Computed values

At the r2SCAN+rVV10 level, tetragonal PbTiO3 with Nb replacing Ti at the 180° domain wall on (100) (a, b lattice-matched to SrTiO3, defect charge +1 e, position (0.5, 0.5, 0.5) in fractions of the non-polar parent unit cell, 1 defect/145 Å² of domain wall) shows a shortest Nb bond length at the most stable site at the domain wall of 1.87 angstrom, a Bader charge of Nb at its most stable site at the domain wall of 2.84 e, a shortest Nb bond length in the preferred domain of 1.83 angstrom and a Bader charge of Nb in its preferred domain of 2.83 e.